DFT results

Crystal & Space group & Theory & Result \\
\hline
HfZrSi2 & P4/mmm & PET-MAD-S 1.6 (machine-learned potential) & enthalpy of formation -0.65 eV/atom \\
trigonal Zn3SSeTe & P3m1 & PET-OMat-S (machine-learned potential) & average volume per atom 24.4 A^3/atom \\